Simulation summary

transition-state theory on RPBE//r2SCAN+rVV10 run on clean (111) surface of Cu, reaction NH3 → NH2* + H* (dissociative adsorption), in-plane supercell area 0.88 nm² (remark: r2SCAN+rVV10 missed its lab check on barriers) finished: log10(rate/s⁻¹) per free site from the gas at 1 Torr, 100 °C = -16.9, log10(rate/s⁻¹) per free site from the gas at 1 Torr, 200 °C = -12.7, log10(rate/s⁻¹) per free site from the gas at 1 Torr, 300 °C = -10.0, log10(rate/s⁻¹) per free site from the gas at 1 Torr, 400 °C = -8.1, log10[k(100 °C)/s⁻¹], starting from the adsorbed state = -8.8
r2SCAN meta-GGA run on single interstitial Nb atom in a-Ta4N, largest-void insertion with ionic relaxation, mean of the per-site values (remark: a learned potential made the glass) finished: atoms-in-molecules (AIM) charge on Nb in its relaxed site = 0.41 e, Bader volume of Nb at rest = 16.1 Å³, Nb magnetic moment at the energy minimum = 0 μ_B, separation of the niobium atom from its closest neighbor in the relaxed state = 2.31 angstrom